ordered Na$_{1.5}$Li$_{0.5}$SnO$_{3}$ (space group P1) / LDA / mean electron effective mass 0.39 m_e
ordered Mg$_{0.25}$Cd$_{0.75}$Te$_{0.75}$Se$_{0.25}$ (space group Pm) / MS1 / mean electron effective mass 0.11 m_e
Ta$_{4}$Rh$_{4}$Ga$_{2}$BiSb (space group I-4) / r2SCAN (remark: doubtful) / mean electron effective mass 0.30 m_e
ordered MoSe$_{1.5}$Te$_{0.5}$ (space group P-6m2) / SCAN+rVV10 (remark: doubtful) / mean electron effective mass 0.69 m_e
ordered Mg$_{0.5}$Hg$_{0.25}$Zn$_{0.25}$Se (space group I-42m) / r2SCAN / mean electron effective mass 0.15 m_e
ordered In$_{0.75}$Al$_{0.25}$P$_{0.75}$Sb$_{0.25}$ (space group R3m) / PBEsol / mean electron effective mass 0.07 m_e
NaIrSSe (space group R3m) / LMBJ / mean electron effective mass 0.48 m_e
Pb$_{4}$MgSe$_{2}$Te$_{3}$ (space group R3m) / r2SCAN / mean electron effective mass 0.23 m_e
Li$_{4}$HfS$_{4}$ (space group I-42m) / HSE12s / mean electron effective mass 0.67 m_e
LiYSe2 (space group P3m1) / MS2 / mean electron effective mass 0.80 m_e
ScAlF$_{6}$ (space group Fm-3m) / r2SCAN (remark: doubtful) / mean electron effective mass 6.72 m_e
ordered BeCl$_{1.5}$I$_{0.5}$ (space group Cm) / rVV10 / mean electron effective mass 0.42 m_e